Al$_2$GaPSb$_2$ [P3m1], biaxially strained by +1.2% in the (0001) plane
functional: B3LYP
calculated VBM–CBM gap: 0.00 eV

ZnMgSeS [Cc]
functional: PET-OMat-S (machine-learned potential)
volume: 23.4 Å³ per atom

Al$_2$S$_3$ [C2/m], biaxially strained by -1% in the (001) plane
functional: r2SCAN+D3(BJ)
largest S–ligand distance in the first coordination shell: 2.295 angstrom
relative change in the (001) interplanar spacing: 0.527 %

LiK$_2$P [R3m]
functional: PET-MAD-S 1.6 (machine-learned potential)
remark: doubtful: it relaxed to a cell whose proportions differ from the given one's by over 8%
G$_H$: 10.06 GPa
E$_{VRH}$: 23.77 GPa
single-crystal elastic constant C11: 42.22 GPa
single-crystal elastic constant C12: 14.45 GPa
single-crystal elastic constant C13: 3.90 GPa
single-crystal elastic constant C33: 10.92 GPa

Zn$_2$Pt$_2$LaCa [P$\bar{3}$m1]
functional: HSE
G$_H$: 12.86 GPa
E$_{VRH}$: 36.35 GPa
single-crystal elastic constant C11: 119.5 GPa
single-crystal elastic constant C12: 109.2 GPa
single-crystal elastic constant C13: 47.85 GPa
single-crystal elastic constant C33: 63.05 GPa

NbTa$_3$Pt$_4$ [I4/mmm], with the lattice vectors of Pt$_4$NbV$_3$
functional: GGA-PBEsol
average DOS within approximately ±0.2 eV of the Fermi level: 0.483 states/eV per atom

Sc$_3$LuN$_4$ [P$\bar{4}$3m]
functional: r2SCAN-L
hole effective mass (harmonic mean over directions): 1.739 m₀

NiMo$_2$Ti$_3$ [P4/mmm], with the lattice vectors of Ti$_3$Mo$_2$Al
functional: TPSS
average DOS within approximately ±0.2 eV of the Fermi level: 1.124 states/eV per atom